Calculated properties

orthorhombic Ag6Au2Al (space group #71) was studied in PBEsol+D3(BJ), where its mean density of states in a window of roughly ±0.4 eV centred on E_F equals 0.281 states/eV per atom.

A neutral vacant chromium site (VCr) in tetragonal CrNi2 (space group #139) (27-atom host supercell) was studied in r2SCAN+rVV10, where its mean density of states in a window of roughly ±0.4 eV centred on E_F equals 1.144 states/eV per atom.

hexagonal Y7Pt3 (space group #186) was studied in HSE06, where its mean density of states in a window of roughly ±0.4 eV centred on E_F equals 1.167 states/eV per atom.

The neutral gallium self-interstitial (Ga_i) in monoclinic Ca2ZnGa6 (space group #12) (36-atom host supercell) was studied in HSE06, where its mean density of states in a window of roughly ±0.4 eV centred on E_F equals 0.257 states/eV per atom.

Within PBEsol, the neutral calcium self-interstitial (Ca_i) in rhombohedral Sr4CaAl9 (space group #166) (28-atom host supercell) is found to have a mean density of states in a window of roughly ±0.4 eV centred on E_F of 0.462 states/eV per atom.

Within optPBE-vdW, a neutral zinc-on-iridium antisite (ZnIr) (next to 4 Ir, 6 Ti and 2 Zn) in monoclinic Ti5Ir6Zn (space group #12) (24-atom host supercell) is found to have a mean density of states in a window of roughly ±0.4 eV centred on E_F of 0.742 states/eV per atom.

Within r2SCAN, orthorhombic Sr2Cu3O5 (space group #65) is found to have a mean density of states in a window of roughly ±0.4 eV centred on E_F of 0.258 states/eV per atom.

Within PBEsol, tetragonal MgLaSn (space group #139) (remark: doubtful: the average over energy may be far from the value at the Fermi level itself, and can even change the other way) is found to have a mean density of states in a window of roughly ±0.4 eV centred on E_F of 0.531 states/eV per atom.

Within HSE06, an iridium dopant on a cobalt site (IrCo) in tetragonal Ba2CoZnN (space group #123) (1/6 substitution) is found to have a mean density of states in a window of roughly ±0.4 eV centred on E_F of 0.492 states/eV per atom.

Within r2SCAN+SOC, orthorhombic CaLa3Te4 (space group #65) is found to have a mean density of states in a window of roughly ±0.4 eV centred on E_F of 0.600 states/eV per atom.

Within PBEsol, Ti substituting for Ta in TaNi5 (space group Cmmm) (1 in 6) is found to have a mean density of states in a window of roughly ±0.4 eV centred on E_F of 0.940 states/eV per atom.

An aluminum dopant on an indium site (AlIn) in trigonal Mg3La3AuIn2 (space group #157) (1/12 substitution) was studied in r2SCAN, where its mean density of states in a window of roughly ±0.4 eV centred on E_F equals 0.800 states/eV per atom.

A neutral aluminum-on-copper antisite (AlCu) in hexagonal TiCuAl (space group #187) (36-atom host supercell) was studied in LDA, where its mean density of states in a window of roughly ±0.4 eV centred on E_F equals 0.730 states/eV per atom.

Within r2SCAN, a silver dopant on a titanium site (AgTi) (8-fold site) in hexagonal pentatitanium trisilicide (space group #193) (1/30 substitution) is found to have a mean density of states in a window of roughly ±0.4 eV centred on E_F of 0.659 states/eV per atom.

Within HSE12, a neutral vacant rhodium site (VRh) in monoclinic La3Rh2Pt7 (space group #12) (36-atom host supercell) is found to have a mean density of states in a window of roughly ±0.4 eV centred on E_F of 0.489 states/eV per atom.

tetragonal TaSiC2 (space group #115) was studied in r2SCAN+SOC, where its mean density of states in a window of roughly ±0.4 eV centred on E_F equals 0.254 states/eV per atom.

Pd3In (space group Pm-3m) was studied in BEEF-vdW, where its mean density of states in a window of roughly ±0.4 eV centred on E_F equals 0.798 states/eV per atom.

A neutral vacant nitrogen site (VN) in orthorhombic Ti3GeN (space group #63) (30-atom host supercell) was studied in r2SCAN+D3(BJ), where its mean density of states in a window of roughly ±0.4 eV centred on E_F equals 0.592 states/eV per atom.

A chromium dopant on a titanium site (CrTi) in rock-salt titanium(IV) carbide (3.7% Cr substitution) was studied in PBEsol, where its mean density of states in a window of roughly ±0.4 eV centred on E_F equals 0.224 states/eV per atom.

Within HSE06, a zinc dopant on an aluminum site (ZnAl) (site 3 of 3) in tetragonal Y2RhAl8 (space group #123) (3.12% Zn substitution) is found to have a mean density of states in a window of roughly ±0.4 eV centred on E_F of 0.246 states/eV per atom.

MgRh6SiAs3 (space group P-6m2) was studied in PBEsol, where its mean density of states in a window of roughly ±0.4 eV centred on E_F equals 0.453 states/eV per atom, its G_Hill equals 68.76 GPa, its E_Hill equals 185.4 GPa, its elastic modulus C11 equals 314.8 GPa, its elastic modulus C12 equals 151.4 GPa and its elastic modulus C13 equals 162.7 GPa.

A neutral copper-on-aluminum antisite (CuAl) in hexagonal La2Cu3Al (space group #194) (36-atom host supercell) was studied in HSE06, where its mean density of states in a window of roughly ±0.4 eV centred on E_F equals 0.418 states/eV per atom.

Within rev-vdW-DF2, monoclinic TaPt2Se5Te (space group #8) is found to have a mean density of states in a window of roughly ±0.4 eV centred on E_F of 0.370 states/eV per atom.

orthorhombic IrIn3 (space group #62) was studied in HSE06, where its mean density of states in a window of roughly ±0.4 eV centred on E_F equals 0.301 states/eV per atom.